First-principles data

Formula, Space group, System, Method, Remark, Work function φ [eV], observed
Hf3S5Se, -, "As substituting for S (site 1 of 2) in a sheet, 20% As", DFT (PBEsol), doubtful, 6.07, -
RuIr, #166, "(112̄0) facet, 4.1-Å-thick slab", DFT (PBE), -, 4.66, -
Ru, Fm-3m, "(111) surface, 19.8 Å film", revPBE, -, 4.79, "Ru (hcp, P63/mmc): work function = 4.71 eV (298 K)"
MgZnO2, Cmmm, "(010) surface, 3.9 Å film", r2SCAN meta-GGA, -, 4.88, -